Computed values

HSE run on Sc5Ti3N8 [#166], V_N[0] defect (next to 4 Sc and 2 Ti), vs. pure elements, 32 atoms/cell (remark: doubtful: it includes the strain energy of another functional's geometry) finished: defect formation energy = 3.9 eV